vdW-DF-cx predicts that a two-dimensional crystal of gallium monosulfide (GaS) has an ionization potential of 6.39 eV. PBE+D4 gives a sheet of BiSbSe3 (two layers, parallel, Se over Sb) a binding energy of the two layers of 0.325 J/m².